DFT results

sodium tantalum telluride (Na3TaTe4) [I-43m]
functional: r²SCAN
high-frequency relative permittivity: 7.18

RhHg2 [P4/mmm]
functional: PBEsol
ω_log: 9.3 meV
λ_ep⟨(ħω)²⟩: 21 meV²

Ba2SrHg2 intermetallic [P4/mbm]
functional: r2SCAN+rVV10
site magnetic moment (max.): 0.10 μB
spontaneous magnetization: 0.04 T
absolute spin polarisation at the Fermi level: 11 %

cubic BaTiO3 [Pm-3m]
functional: r²SCAN
electron DOS mass: 2.555 m0
smallest principal value of the conduction-band effective mass tensor: 0.72 m0
heaviest principal electron mass: 0.72 m0
energy separation to the next conduction band at the CBM: 0.00 eV
density of states effective mass of holes m_dh: 6.658 m0
minimum eigenvalue of the hole effective-mass tensor: 1.942 m0
observed: BaTiO3 (P4mm): electron mass 6.5 m_e

RbIO3 [R3m]
functional: at 0 K, r2SCAN
largest clamped electro-optic coefficient: 8.15 pm/V
maximum clamped electro-optic figure of merit n³r: 48.4 pm/V
largest clamped electro-optic figure of merit n³r/ε with ε along the field: 6.61 pm/V

CsRb2K2F5 [Immm]
functional: r2SCAN+rVV10
total magnetic moment per atom: 0.00 μB/atom

Li2CdSiS4 [Pmn21]
functional: TASK
theoretical smallest vertical gap minus fundamental gap at the TASK level: 0.00 eV

indium bromide (InBr3) [C2/m], gap: G0W0, wavelength: 230, thickness: 500
functional: r2SCAN+rVV10 with independent particles and G0W0's gap
ε_∞ (IPA): 3.70